Calculated properties

According to r2SCAN, Ti₂FeGa₂ (space group No. 141) has a nearest neighbours (Ti–Fe) of 2.41 Å and a nearest neighbours (Fe–Ga) of 2.46 Å.
At the r2SCAN level, YCuGa2 (space group Cmcm) shows an energy of formation of -0.6 eV per atom.